Simulation summary

## ZrVMnOs (space group F4̄3m, no. 216)
SevenNet-0 (machine-learned potential) results
E_form: -0.19 eV per atom

## GeSn3O8 (space group P2/m)
rigid-ion Morse (force field) results
Hill-averaged shear modulus GH: 123.3 GPa
E_VRH: 313.6 GPa